| compound | symmetry | method | remark | highest zone-center phonon frequency [cm⁻¹] |
|---|---|---|---|---|
| monoclinic Sr3La3AlGa2Si3 | C2, #5 | r2SCAN | without LO-TO splitting | 325 |